DFT results

Within transition-state theory on rev-vdW-DF2//r²SCAN+rVV10, MoO2Cl2 adsorbed on a full inhibitor layer of 3-hexyne (bound by hexyne → C6H9* + ½ H2; 3.3 per nm²), less one molecule per cell, on bare Mo(110) slab (lateral cell area: 1.54 nm²) (remark: not checked against measurements; with estimated vibrations) is found to have an Arrhenius desorption activation energy of the intact molecule at 400 °C of 3.98 eV, a lg(k_des/s⁻¹), molecular desorption, T = 250 °C of -20.2, a lg(k_des/s⁻¹), molecular desorption, T = 400 °C of -11.6 and a lg(k_des/s⁻¹), molecular desorption, T = 550 °C of -6.2.